r2SCAN meta-GGA run on an O vacancy holding one H in amorphous InGaZnO4 (cooled at 3 K/ps), charge 0, with H bonded to Ga at 1.68 Å, In at 1.94 Å, and 2.69 Å from the nearest O (remark: a learned potential made the glass) finished: Bader charge of H = -0.45 e